| compound | symmetry | system | method | remark | electron effective mass [electron masses] |
|---|---|---|---|---|---|
| WMoSe₂Te₂ | No. 187 | biaxial ε_∥ = -0.75%, (0001) plane | PBE+D3(BJ) | doubtful | 0.43 |